Computed values

[HSE06] CuInSbSe4 (Imma): DOS within ~0.4 eV of E_F = 0.242 states/eV per atom